r2SCAN+rVV10 predicts that initially bare RuAl(110), after adsorbing 23.9 O per nm² (1.00 nm² cell) (remark: a rebuilt layer, which a real surface needn't reach; from a provisional projection; r2SCAN+rVV10's magnetism here may be an artefact) has a mean O-Al ICOHP (added O bonded to 3 Al) of -5.39 eV and a mean O-Al bond order ICOBI (added O bonded to 3 Al) of 0.51.